First-principles data

ordered Hf0.5Zr0.5O2 (No. 115), under biaxial strain of +1% in the (001) plane / GGA-PBEsol / strain energy per atom: 3.703 meV per atom / average of the two in-plane principal stresses (tension taken as positive): 5.738 GPa
In2Ga3AlN6 (No. 8), under biaxial strain of -0.75% in the (100) plane / MACE-MPA-0 (machine-learned potential) / strain energy per atom: 1.550 meV per atom / average of the two in-plane principal stresses (tension taken as positive): -2.620 GPa
WMoO6 (P21), -2.25% uniaxial strain along [010], other dimensions held / GGA-PBEsol / strain energy per atom: 2.579 meV per atom / longitudinal stress in uniaxial tension (+) or compression (−): -2.695 GPa
TiPtSi2 (No. 31), under biaxial strain of -0.75% in the (001) plane / SevenNet-l3i5 (machine-learned potential) / strain energy per atom: 0.875 meV per atom / average of the two in-plane principal stresses (tension taken as positive): -1.297 GPa